Computed values

Within r²SCAN, the (112̄0) Bi₂Hf₆Pt surface [P6̄2m, no. 189] is found to have a surface energy per unit area of 1.51 J m⁻². Within r²SCAN, N₅ThY₄ [C2/m, no. 12] is found to have a formation energy from the elements of -1.92 eV per atom. Within HSE06, Zn7Pt(O2)8 [R-3] is found to have a calculated electronic band gap of 2.89 eV. Within r²SCAN, CoNb₄Si [P4/mcc, no. 124] is found to have a density of 7.97 g/cm³, a signed distance to the hull of all other phases (positive above) of 25 meV per atom, a cohesive energy E_c of 6.20 eV per atom and an electronic DOS g(E_F) of 0.87 per eV per atom. Pd₄S [P4̄2₁c, no. 114] was studied in RPBE (remark: −0.59 eV on another face), where its RPBE ΔΔE_ads (H − OH) equals -0.94 eV. Hf₂IrNZr [Cmcm, no. 63] was studied in r2SCAN+rVV10, where its magnetic moment equals 0.00 μB/atom. Within HSE06, CdCu₂GeSeTe₃ [Cm, no. 8] is found to have a calculated minimum direct band gap of 0.70 eV and a calculated energy gap including spin-orbit interaction of 0.50 eV. the (1 1 1) L12 Ir₃Ti surface [Pm3̄m, no. 221] was studied in r²SCAN (remark: on (111), O next to Ti, H to Ir and Ti), where its activation barrier E_a for H₂O(ads) dissociation calculated with the r2SCAN functional equals 0.44 eV, its r2SCAN dissociative adsorption energy of H₂O (adjacent fragments) equals -1.30 eV and its transition-state (TS) energy for H₂O splitting at the r2SCAN level equals -0.364 eV. Zn5SeS4 [I-4] was studied in a calculation of effective masses (r2SCAN on HSE06's structure, without spin-orbit coupling), where its abs(E_c↑ − E_c↓) equals 0.00 eV, its energy separation to the next conduction band at the CBM equals 3.22 eV, its closest approach in energy of the top valence band to the next lower band around the VBM equals 0.00 eV, its m_h* along the lightest direction equals 0.78 m_e, its highest hole effective mass in any crystal direction equals 0.79 m_e and its magnitude of the exchange splitting of the valence band edge equals 0.00 eV. An Al interstitial defect in N₂OSi₂ [Cmc2₁, no. 36] was studied in the study of a defect in HSE06 (with r2SCAN's lattice and size correction), where its HSE06 donor ionization energy equals 1.73 eV, its defect acceptor charge transition level (CTL) relative to E_V from the HSE06 hybrid functional equals 4.86 eV and its HSE06 ionization energy of the deepest defect level, measured from the nearer band edge equals 2.40 eV. The (20-21) surface of Ga4GeC4 [P63mc] was studied in r²SCAN (remark: may be polar), where its surface energy per unit area equals 1.63 J m⁻². Within r²SCAN, Cr₃FeO₈Zn₂ [R3̄m, no. 166] is found to have a density of 5.38 g/cm³, a signed distance to the hull of all other phases (positive above) of 7 meV per atom and a cohesive energy E_c of 5.03 eV per atom. Within r²SCAN, a C interstitial defect in HfN₂Zn [P3m1, no. 156] is found to have a binding energy of a single interstitial C atom of -4.24 eV, a partial atomic volume of a single added C atom of 11.1 Å³ and a change in total magnetic moment of the cell on adding one C atom of 2 μB. C₅N₃Ti₁₆ [Cm, no. 8] was studied in r²SCAN, where its formation energy from the elements equals -0.99 eV per atom. Within r2SCAN+rVV10, the (0 0 1) KO₆SrTa₂ surface [P4/mmm, no. 123] is found to have a surface energy per unit area of 1.30 J m⁻². Within r2SCAN+rVV10, Ni₆Sc₃Zn₂ [Im3̄m, no. 229] is found to have a formation energy from the elements of -0.46 eV per atom.